trigonal bismuth(III) phosphate by r²SCAN, for one domain at 0 K → absolute c-axis piezoelectric strain coefficient d33 0.0 pC/N
Ba4OBr3Cl3 [P63mc] by r²SCAN+rVV10, for one domain at 0 K → absolute c-axis piezoelectric strain coefficient d33 24.2 pC/N
RbOH·H₂O [Cm, no. 8] by r²SCAN, for one domain at 0 K → absolute c-axis piezoelectric strain coefficient d33 6.2 pC/N
SrZnGeS4 [I-4] by PBEsol, for one domain at 0 K → absolute c-axis piezoelectric strain coefficient d33 0.0 pC/N
Ac₂O₆ScY [R3, no. 146] by r²SCAN, for one domain at 0 K → absolute c-axis piezoelectric strain coefficient d33 42.3 pC/N
CaGeP2S6 [Pc] by r²SCAN, for one domain at 0 K → absolute c-axis piezoelectric strain coefficient d33 5.7 pC/N
LiGaCl₄ (lithium tetrachlorogallate) [I-4, no. 82] by r²SCAN+rVV10, for one domain at 0 K → absolute c-axis piezoelectric strain coefficient d33 0.0 pC/N
BaCoIO6 [P312] by r²SCAN, for one domain at 0 K → absolute c-axis piezoelectric strain coefficient d33 0.0 pC/N